formula  symmetry  theory  remark  magnetic moment [μB per atom]
CsKTe<sub>2</sub>  Fm-3m, No. 225  DFT-PBE  -  0.44
Li<sub>5</sub>GeN<sub>3</sub>  Imm2, No. 44  DFT-r2SCAN  -  0.00
Cs2FeTiO4  I-4  r2SCAN+U  -  0.00
Li<sub>4</sub>SmTl<sub>5</sub>  P4/m, No. 83  DFT-r2SCAN  4f moments left out  0.00
Cs<sub>3</sub>Bi<sub>2</sub>Cl<sub>6</sub>F<sub>3</sub>  P-3m1, No. 164  r2SCAN+rVV10  -  0.00
Mn<sub>3</sub>FeN  P4/mmm, No. 123  DFT-r2SCAN  -  0.06
Ni3MnFe2O8  R-3m  r2SCAN+U  -  0.07
NaBe<sub>4</sub>SbO<sub>7</sub>  F-43m, No. 216  DFT-r2SCAN  -  0.00